DFT results

compound	symmetry	case	functional	remark	migration barrier (along [1 0 1]) [eV]	upper bound on the migration barrier (in all three dimensions) [eV]
zirconia	P2_1/c, monoclinic	manganese hopping between interstitial positions, monoclinic, q=+2, unpaired electrons: 3	r²SCAN	If the spin changes on the way, to 5 unpaired electrons, the barrier in r2SCAN could be as low as 2.84 eV; If the spin changes on the way, to 5 unpaired electrons, the barrier in HSE06 could be as low as 2.46 eV	3.13	3.51